First-principles data

Calculations on a free-standing (001) film of 6 cation layers cut from polar orthorhombic (Pca21) ZrO2 (polar axis c, at -3% biaxial strain, with 1 × (OH⁻ added on the positive face and H⁺ added on the negative face) per 25 Å² cell) with r2SCAN+rVV10 (remark: not checked against measurements) yield a cation interlayer distance d_1,2, counted from the positive polar face of 2.520 Å, a cation interlayer distance d_2,3, counted from the positive polar face of 2.592 Å, a cation interlayer distance d_3,4, counted from the positive polar face of 2.591 Å, a cation interlayer distance d_4,5, counted from the positive polar face of 2.604 Å and a cation interlayer distance d_5,6, counted from the positive polar face of 2.580 Å.